Calculated properties

r²SCAN+rVV10 run on In7CsS9 (space group Pmmn) finished: mean Bader basin volume (Cs) = 37.4 Å³, mean Bader basin volume (In) = 19.3 Å³, mean Bader basin volume (S) = 29.4 Å³
r²SCAN+rVV10 run on YLa4Se7 (space group Cm) finished: mean Bader basin volume (La) = 22.4 Å³, mean Bader basin volume (Y) = 15.6 Å³, mean Bader basin volume (Se) = 34.6 Å³
r2SCAN meta-GGA run on CeIr2Sn2 (space group P4/nmm) finished: mean Bader basin volume (Ce) = 21.4 Å³, mean Bader basin volume (Ir) = 24.8 Å³, mean Bader basin volume (Sn) = 18.6 Å³
r²SCAN+U run on NaPu4O12 (space group P-1) finished: mean Bader basin volume (Na) = 8.4 Å³, mean Bader basin volume (Pu) = 15.3 Å³, mean Bader basin volume (O) = 16.5 Å³
r2SCAN meta-GGA run on In4Sc5La (space group P4/mmm) finished: mean Bader basin volume (La) = 34.1 Å³, mean Bader basin volume (Sc) = 15.2 Å³, mean Bader basin volume (In) = 32.1 Å³
r2SCAN meta-GGA run on BaCaAu2In (space group I-4m2) finished: mean Bader basin volume (Ba) = 28.8 Å³, mean Bader basin volume (Ca) = 14.6 Å³, mean Bader basin volume (Au) = 33.5 Å³, mean Bader basin volume (In) = 29.8 Å³
r2SCAN meta-GGA run on PdZn2O4 (space group P4122) finished: mean Bader basin volume (Zn) = 9.7 Å³, mean Bader basin volume (Pd) = 10.8 Å³, mean Bader basin volume (O) = 11.6 Å³
r²SCAN+U run on Mn2OF3 (space group Cmcm) finished: mean Bader basin volume (Mn) = 8.9 Å³, mean Bader basin volume (O) = 14.2 Å³, mean Bader basin volume (F) = 13.4 Å³
r2SCAN meta-GGA run on K6U5V2O23 (space group P21/c) finished: mean Bader basin volume (K) = 20.2 Å³, mean Bader basin volume (U) = 14.4 Å³, mean Bader basin volume (V) = 7.8 Å³, mean Bader basin volume (O) = 16.9 Å³
r2SCAN meta-GGA run on Al3In4MgBa2 (space group P-4m2) finished: mean Bader basin volume (Ba) = 28.7 Å³, mean Bader basin volume (Mg) = 8.9 Å³, mean Bader basin volume (In) = 35.2 Å³, mean Bader basin volume (Al) = 21.6 Å³
r2SCAN meta-GGA run on Ir2Ca2GeSi (space group P4mm) finished: mean Bader basin volume (Ca) = 14.9 Å³, mean Bader basin volume (Ir) = 21.7 Å³, mean Bader basin volume (Ge) = 25.0 Å³, mean Bader basin volume (Si) = 21.6 Å³
r²SCAN+U+rVV10 run on Mn5HgCl12 (space group C2/m) finished: mean Bader basin volume (Hg) = 19.3 Å³, mean Bader basin volume (Mn) = 11.3 Å³, mean Bader basin volume (Cl) = 28.5 Å³
r2SCAN meta-GGA run on Ni4CaAs2 (space group R-3m) finished: mean Bader basin volume (Ca) = 13.5 Å³, mean Bader basin volume (Ni) = 11.7 Å³, mean Bader basin volume (As) = 21.1 Å³
r2SCAN meta-GGA run on ilmenite-type KSbO3 finished: mean Bader basin volume (K) = 18.8 Å³, mean Bader basin volume (Sb) = 9.4 Å³, mean Bader basin volume (O) = 16.0 Å³
r²SCAN+rVV10 run on Rb3HPo (space group Pm-3m) finished: mean Bader basin volume (Rb) = 30.3 Å³, mean Bader basin volume (H) = 15.9 Å³, mean Bader basin volume (Po) = 71.0 Å³
r2SCAN meta-GGA run on EuTaO4 (space group P2/c) finished: mean Bader basin volume (Eu) = 14.3 Å³, mean Bader basin volume (Ta) = 9.5 Å³, mean Bader basin volume (O) = 13.1 Å³
r2SCAN meta-GGA run on CuPtYSi2 (space group I-4m2) finished: mean Bader basin volume (Y) = 14.8 Å³, mean Bader basin volume (Pt) = 22.9 Å³, mean Bader basin volume (Cu) = 13.2 Å³, mean Bader basin volume (Si) = 15.4 Å³
r2SCAN meta-GGA run on FeAl2Se4 (space group I-4) finished: mean Bader basin volume (Fe) = 14.8 Å³, mean Bader basin volume (Al) = 6.3 Å³, mean Bader basin volume (Se) = 36.0 Å³
r2SCAN meta-GGA run on PtSbS (space group Pca21) finished: mean Bader basin volume (Pt) = 21.3 Å³, mean Bader basin volume (Sb) = 20.6 Å³, mean Bader basin volume (S) = 20.7 Å³
r2SCAN meta-GGA run on Hf2Ir5Ga (space group Pbam) finished: mean Bader basin volume (Hf) = 11.0 Å³, mean Bader basin volume (Ir) = 17.9 Å³, mean Bader basin volume (Ga) = 11.4 Å³
r2SCAN meta-GGA run on NiFeMo (space group C2/m) finished: mean Bader basin volume (Mo) = 14.1 Å³, mean Bader basin volume (Fe) = 11.4 Å³, mean Bader basin volume (Ni) = 12.0 Å³
r2SCAN meta-GGA run on CeKON (space group R3m) finished: mean Bader basin volume (K) = 20.2 Å³, mean Bader basin volume (Ce) = 16.8 Å³, mean Bader basin volume (O) = 16.9 Å³, mean Bader basin volume (N) = 17.4 Å³
r2SCAN meta-GGA run on Ru (space group R-3m) finished: mean Bader basin volume (Ru) = 13.5 Å³
r2SCAN meta-GGA run on LaTaNbIr2 (space group I-4m2) finished: mean Bader basin volume (La) = 21.9 Å³, mean Bader basin volume (Ta) = 15.8 Å³, mean Bader basin volume (Nb) = 15.2 Å³, mean Bader basin volume (Ir) = 26.7 Å³
r2SCAN meta-GGA run on Al4Zn5 (space group I4/mmm) finished: mean Bader basin volume (Zn) = 16.1 Å³, mean Bader basin volume (Al) = 14.0 Å³
r2SCAN meta-GGA run on Cu4LaGeP2 (space group P4/nmm) finished: mean Bader basin volume (La) = 19.9 Å³, mean Bader basin volume (Cu) = 13.1 Å³, mean Bader basin volume (Ge) = 17.1 Å³, mean Bader basin volume (P) = 18.4 Å³
r2SCAN meta-GGA run on TiZr2Pb3O9 (space group P3m1) finished: mean Bader basin volume (Pb) = 20.8 Å³, mean Bader basin volume (Zr) = 10.0 Å³, mean Bader basin volume (Ti) = 7.0 Å³, mean Bader basin volume (O) = 13.3 Å³
r2SCAN meta-GGA run on CuPd3Sc4 (space group P4/mmm) finished: mean Bader basin volume (Sc) = 11.1 Å³, mean Bader basin volume (Pd) = 24.9 Å³, mean Bader basin volume (Cu) = 22.2 Å³
r2SCAN meta-GGA run on Pd3NiSb2 (space group Cmc21) finished: mean Bader basin volume (Ni) = 12.5 Å³, mean Bader basin volume (Pd) = 17.2 Å³, mean Bader basin volume (Sb) = 18.4 Å³
r2SCAN meta-GGA run on cotunnite-type ThS2 finished: mean Bader basin volume (Th) = 20.0 Å³, mean Bader basin volume (S) = 24.0 Å³
r²SCAN+rVV10 run on SnCd2As4 (space group Pnma) finished: mean Bader basin volume (Cd) = 22.1 Å³, mean Bader basin volume (Sn) = 24.7 Å³, mean Bader basin volume (As) = 27.9 Å³
r2SCAN meta-GGA run on MnAg2SbS4 (space group Pmn21) finished: mean Bader basin volume (Ag) = 22.2 Å³, mean Bader basin volume (Mn) = 13.7 Å³, mean Bader basin volume (Sb) = 23.4 Å³, mean Bader basin volume (S) = 27.2 Å³